{"compound": "amorphous InGaZnO4 with 6.9 OH per nm²", "system": "reaction O-InEt2* + H2O → O-InEt(OH)* + C2H6 (co-reactant's ligand exchange; following O-H* + InEt3 → O-InEt2* + C2H6; the grafted In is bonded to two O of the surface), 1.16 nm² cell", "method": "r2SCAN+rVV10", "remark": "one patch of a glass that a learned potential made; other bonds change too", "TS bond length of the new H-C bond [angstrom]": 1.37, "TS bond length of the new In-O bond [angstrom]": 3.11, "saddle-point distance R(O···H) of the bond broken in the reaction [angstrom]": 1.28, "saddle-point distance R(In···C) of the bond broken in the reaction [angstrom]": 2.42, "lower bound on the magnitude of the unstable-mode frequency at the transition state [cm⁻¹]": 1136}
{"compound": "hydroxylated α-cristobalite SiO2(101) (single silanols, 4.9 OH/nm²)", "system": "reaction Ge-O-H* + LaCp3 → Ge-O-La(C5H5)2* + CpH (next cycle's ligand exchange; following O-H* + GeCl4 → O-GeCl3* + HCl and then O-GeCl3* + H2O → O-GeCl2(OH)* + HCl and then O-GeCl2(OH)* + H2O → O-GeCl(OH)2* + HCl and then O-GeCl(OH)2* + H2O → O-Ge(OH)3* + HCl; the grafted Ge is bonded to one O of the surface), A_cell = 1.63 nm²", "method": "r2SCAN+rVV10", "TS bond length of the new H-C bond [angstrom]": 1.33, "TS bond length of the new La-O bond [angstrom]": 2.35, "saddle-point distance R(O···H) of the bond broken in the reaction [angstrom]": 1.32, "La-C distance at the transition state (a bond that the reaction breaks, shortest of 5) [Å]": 2.98, "La-C distance at the transition state (a bond that the reaction breaks, longest of 5) [Å]": 3.10, "lower bound on the magnitude of the unstable-mode frequency at the transition state [cm⁻¹]": 965}
{"compound": "otherwise clean GaP(001)-2×4 with mixed dimers", "system": "reaction AsH3(g) + CH3* → AsH2* + CH4(g) (exchange with a surface group; the molecule's H atom bonds to the surface group's C atom, and the rest of the molecule stays on the surface) at a surface Ga atom, a neighbouring P bears H, 2.36 nm² cell", "method": "r2SCAN+rVV10", "transition-state interatomic distance of the H–C bond made in the reaction [angstrom]": 1.42, "transition-state interatomic distance of the As–H bond broken in the reaction [angstrom]": 1.85, "transition-state interatomic distance of the Ga–C bond broken in the reaction [angstrom]": 2.18, "νi(TS), lower bound [cm⁻¹]": 1178}